First-principles data

## monoclinic Ti8C3N2 (C2/m, monoclinic)
r2SCAN meta-GGA results
unit cell dimension a: 10.48 Å
b: 6.056 Å
lattice constant c: 5.249 Å

## CaCuO2 (P4/mmm), Co substituting for Cu, 1 in 8
r2SCAN meta-GGA results
unit cell dimension a: 3.843 Å
lattice constant c: 3.159 Å
average distance from the impurity site to the 4 nearest atoms: 1.883 Å
atomic volume change ΔΩ/Ω_0: 0.382 %